First-principles data

We ran r²SCAN+U on CdCr$_{2}$O$_{7}$ (space group Pnnm) (nonmagnetic calculation) and found that its density is 2.76 g/cm³.
We ran r²SCAN+rVV10 on CoAlSi (space group F$\bar{4}$3m) and found that its density is 4.69 g/cm³, its decomposition energy (negative if stable) is 115 meV per atom, its cohesive energy of the solid is 4.84 eV atom⁻¹ and its DOS at the Fermi level is 0.62 per eV per atom.
When Cs$_{3}$FeO$_{3}$ (space group P2$_{1}$/m) is calculated with r²SCAN+rVV10, the density is 4.65 g/cm³, the decomposition energy (negative if stable) is 56 meV per atom and the cohesive energy of the solid is 3.82 eV atom⁻¹.
We ran r²SCAN+D4 on LuAgOSe (space group Pcca) and found that its density is 8.92 g/cm³.
When Ta$_{3}$VOs$_{2}$Ge$_{3}$ (space group Amm2) is calculated with r²SCAN, the density is 14.35 g/cm³, the cohesive energy of the solid is 6.56 eV atom⁻¹ and the DOS at the Fermi level is 0.539 per eV per atom.
When Be$_{2}$NH (space group R$\bar{3}$m) is calculated with r²SCAN, the density is 1.97 g/cm³, the decomposition energy (negative if stable) is 41 meV per atom and the cohesive energy of the solid is 4.44 eV atom⁻¹.
When TeSe2 (space group C2) is calculated with r²SCAN+D3, the density is 5.45 g/cm³ and the decomposition energy (negative if stable) is -5 meV per atom.
When BaCuSb (space group P6$_{3}$/mmc) is calculated with r²SCAN, the density is 6.11 g/cm³, the cohesive energy of the solid is 3.67 eV atom⁻¹ and the DOS at the Fermi level is 0.05 per eV per atom.